Simulation summary

Q: What does DFT-PBEsol give for the band of the scissor of CH2 bonded to C and Si (one mode per cell) at the reacting site before the step O-H* + O-Si(nPr)Cl2* → (O)2Si(nPr)Cl* + HCl (earlier: Si(nPr)Cl3 binds at O-H and loses Cl as HCl) on amorphous SiO2 surface with 4.1 OH groups per nm² (cell area 1.5 nm²) (remark: not checked against measurements; one small patch, and a learned potential made the glass; rough, from few k-points)?
A: The IIR per cell (in-plane, x + y) is 8.2 km/mol.